Calculated properties

Calculations on the initial uptake of MoOF4 after the inhibitor (dimethylamino)trimethylsilane (100 Pa; a layer with a one-molecule gap in each cell wherever it stays) on pristine W(110) compared with an amorphous Si3N4 surface carrying 4.3 NH2 and 4.3 NH groups per nm² (under 10 Pa of precursor) with transition-state theory on r2SCAN+rVV10 (no better than guessing on published processes) (remark: this method missed its lab check on sticking probabilities; first steps on ideal surfaces, not a film's selectivity; one patch of a glass that a learned potential made; the slab has a lower form; this approach missed its lab check on selectivity; uptake on W(110) may be too high) yield a log10 of the uptake rate on W(110) over that on Si3N4 (250 °C) of 0.0, a log10 of the uptake rate on W(110) over that on Si3N4 (400 °C) of 0.0 and a log10 of the uptake rate on W(110) over that on Si3N4 (550 °C) of 0.1.